Computed values

r²SCAN+rVV10 gives the reaction WCl5 → WCl4* + Cl* (dissociative adsorption) on unpassivated Re(0001) surface (1.05 nm² surface cell) a Bader charge of the reacting W atom at the transition state of 1.57 e and a Bader charge of the reacting Cl atom at the transition state of -0.54 e.